At the one-shot HSE06 on r2SCAN+rVV10 orbitals and geometries level, a Pca2_1 ZrO2 (101) slab in vacuum (8 cation layers) (polar axis c, with 2 × (O replaced by 2 F) on each face per 37 Å² cell) (remark: not checked against measurements; includes the effect of the field from its faces' net charge; the bare film is only metastable; it may have no barrier to the lower form; only metastable) shows a reaction energy relative to the bare film per O replaced by 2 F, consuming HF and releasing H2O (negative if favorable) of -2.383 eV.